DFT results

DD-PBE0 on HSE06 geometries gives a F_O-Sr_Hf pair in ordered Hf0.5Zr0.5O2 (No. 7) (polar orthorhombic phase, Hf and Zr in alternate (001) planes, charge 0, spin 1/2, on the O site with 2 Hf and 1 Zr at a mean 2.11 Å, about C1 symmetry, nucleus: Sr with 1 F at 2.25 Å and 7 O at 2.31 to 3.13 Å, part of the defect, 4.67 Å from the atom with the most spin) (remark: this charge is never the stable one; the defect's images may have set the spin's place; the isotropic part lacks core polarization) an isotropic ⁸⁷Sr hyperfine coupling constant of -4.11 MHz and a ⁸⁷Sr anisotropic hyperfine coupling b (A∥ = a + 2b) of -2.57 MHz.
PBEsol on HSE06 geometries predicts that a N_O-N_O pair in sinoite (Si2N2O) (charge +1, spin 1/2, about Cs symmetry, nucleus: Si with 1 O at 1.62 Å and 3 N at 1.72 to 1.75 Å, 5.59 Å from the atom with the most spin, mean of 2 alike) has a spin density integrated over the atom's Voronoi cell of 0.001 electrons.
r2SCAN gives Hf on Al's site next to O on N's site in wurtzite AlN (P63mc) (charge -2) a Bader charge on a single N atom at 3.0 Å from the defect centre, the lower of 2 distinct values there of -2.37 e, a mean net Bader charge of 2 nitrogen atoms located 3.0 Å from the center of the defect (algebraically higher of 2 site types there) of -2.27 e, a mean QTAIM charge q(Al) of 3 atoms 3.1 Å from the centre of the defect of 2.40 e, a N Bader charge (one atom, 3.2 Å from the defect center) of -2.37 e, a N Bader charge (one atom, 3.4 Å from the defect center) of -2.44 e and a mean QTAIM charge q(N) of 2 atoms 3.7 Å from the centre of the defect of -2.42 e.
r2SCAN predicts that a Ga atom (bonded to 4 O; 3.09 Å from the defect) at an O vacancy (charge +2; the missing O was bonded to 3 Ga; nearest metals Ga at 2.2 Å, Ga at 2.5 Å, Ga at 2.6 Å, Ga at 3.1 Å and Zn at 3.1 Å) in amorphous GaZnO_x (Ga/Zn = 5/1) (remark: not checked against measurements; a learned potential made the glass; without the cell's charged background, about 0.2 eV higher per unit of positive charge; with the core hole its sign may differ) has an initial-state Ga 1s core-level shift (CLS) from the mean Ga binding energy in the defect-free film of 0.14 eV and a ΔEB(Ga 1s, initial state) with respect to the same site in the defect-free cell of 0.08 eV.
RPBE on r²SCAN+rVV10 geometries predicts that isolated W atom on defective free-standing ML 1T-TiS2 (one V_S, upper S sublayer) (remark: the same calculation in r2SCAN+rVV10 missed its lab check; a lower path may be missing) has an energy at the top of the pass-through path measured from the adatom state on the pristine monolayer of 1.32 eV.
r2SCAN predicts that N on O's site next to interstitial H in Cu2O (Pn-3m) (charge 0, Cs symmetry, local vibrational mode: the highest of 5, mainly a stretch of N-H) (remark: the structure may be metastable in r2SCAN) has a H→D isotope shift of the defect's harmonic vibrational frequency of -804.0 cm^-1, a H/D wavenumber ratio in the harmonic approximation on deuteration of the defect of 1.369 and a harmonic wavenumber shift Δν for ¹⁵N-for-¹⁴N substitution at the defect's nitrogen atom of -6.4 cm^-1.
HSE06 gives a Hf atom (bonded to 5 O at 2.00 to 2.19 Å and 1 N at 2.17 Å; bonded to the added N; 1.5 Å into the amorphous HfO2 from the interface) at N on O's site with added H (charge 0; 0.9 Å into the amorphous In3GaZn2O8 from the interface) in a stack of a-HfO2 on a-In3GaZn2O8 (remark: one small model of the interface) a ground-state intrinsic atomic orbital charge q_IAO of Hf of 1.53 e.
r²SCAN+rVV10 predicts that the reaction Al-O + H2S → Al-SH + H-O of one molecule with one Al-O bond in non-crystalline LaAlO3 (at one 1.8 Å bond picked for a low transition state and for a low product, with the attacked Al bonded to 4 O, and the leaving O to 1 Al and 2 La at angles of 105° and 107° to the bond, in the product) (remark: a learned potential made the glass; other bonds change too; the molecule falls apart with no barrier; the attacked bond doesn't fully break) has a q_Bader(attacked Al) of 2.49 e, a Bader charge q(O) of the leaving atom of -1.43 e, a Bader charge of the sulfur from the molecule of -0.72 e and a Bader charge on the transferred H atom of 0.58 e.